Calculated properties

1. Cd3Mg3SSe5 (P3m1), P substituting for Se (site 2 of 5), 1 in 20: GGA-PBE length of lattice vector a 4.271 Å, cell length c 20.91 Å, average distance from the dopant site to its 4 nearest neighbors 2.532 Å, relative change in volume per atom -0.619 %
2. hexagonal MgB2, Al_B, 1/16 substitution: DFT-LDA length of lattice vector a 3.104 Å, cell length c 3.552 Å, average distance from the dopant site to its 3 nearest neighbors 2.035 Å, relative change in volume per atom 7.098 %
3. NbW2MoSe8 (P3m1), In substituting for W (site 2 of 2), 1 in 8: r2SCAN+D3(BJ) length of lattice vector a 3.377 Å, cell length c 25.83 Å, average distance from the dopant site to its 6 nearest neighbors 2.659 Å, relative change in volume per atom 1.875 %
4. SrZrPd2Sb2 (R3m): GGA-PBEsol length of lattice vector a 4.548 Å, cell length c 23.79 Å
5. Si2GeSn (P-6m2): GGA-PBEsol length of lattice vector a 4.052 Å, cell length c 13.45 Å
6. CuBiSCl2 (Cmcm), Br_S, 16.7% Br-doped: PBE+D3(BJ) length of lattice vector a 4.201 Å, unit-cell edge length b 12.29 Å, cell length c 8.498 Å, average distance from the dopant site to its 2 nearest neighbors 2.674 Å, relative change in volume per atom 3.238 %
7. ordered Sn0.5Si0.5C (R3m), Al_Si, 1/7 substitution: GGA-PBE length of lattice vector a 3.351 Å, cell length c 16.61 Å, average distance from the dopant site to its 4 nearest neighbors 2.085 Å, relative change in volume per atom 0.801 %
8. FeCo3S8 (R-3), N_S (next to 3 Co and 1 S), 1/16 substitution: GGA-PBEsol length of lattice vector a 7.555 Å, cell length c 9.196 Å, average distance from the dopant site to its 4 nearest neighbors 2.068 Å, relative change in volume per atom -2.699 %